SrBi₂SnO₆ in R3, No. 146 (under biaxial strain of -2.4% in the (10-10) plane) was studied in HSE06 hybrid DFT, where its cell parameter along the c axis equals 14.89 Å, its volumetric mass density equals 7.217 g/cm3, its mean nearest-neighbour distance equals 2.107 Å, its min. Bi–1NN distance equals 2.084 Å, its longest Bi bond length in the first coordination shell equals 3.125 Å and its out-of-plane strain ε_⊥ for the (10-10) orientation equals 9.970 %.
IrRhZnGa in F-43m, No. 216 was studied in HSE06 hybrid DFT, where its formation enthalpy equals -0.68 eV/atom.
Within SevenNet-0 (machine-learned potential), BaSrZrTaO₆ in P4₂/mmc, No. 131 is found to have an isotropic aggregate V_S of 3.190 km s⁻¹ and an elastic Debye temperature θ_D of 435.9 K.
MnPdNiGa in I-4m2, No. 119 (under biaxial strain of +2% in the (001) plane) was studied in PET-OMat-S (machine-learned potential), where its strain energy E_s equals 2.419 meV per atom and its average in-plane normal stress (+ tensile, − compressive) equals 1.374 GPa.
scheelite-type calcium tungstate ([110], [001] shear strain component = +6.75%) was studied in BLYP, where its calculated band-gap energy equals 3.99 eV.
Within SevenNet-l3i5 (machine-learned potential), PdNiSn4 in P4/mmm is found to have a lowest optical phonon frequency at Γ (imaginary shown as negative) of 44.36 cm⁻¹.
Fe₄IrPdSi₂ in P-4m2, No. 115 was studied in r2SCAN meta-GGA, where its mean atomic volume equals 12.4 Å³ per atom.
Si₂H₂Cl₄ in P2₁/c, No. 14 (P = 4 GPa) was studied in HSE06+D3, where its lowest optical phonon frequency at Γ (imaginary shown as negative) equals 51.75 cm⁻¹.